Compound	Symmetry	Method	Computed Eg^dir [eV]	Computed band gap with SOC [eV]	Density ρ [g cm⁻³]	E_compound − E_competing phases [meV atom⁻¹]
LaAc3O9	No. 161	hybrid DFT (HSE06)	4.11	4.07	8.03	295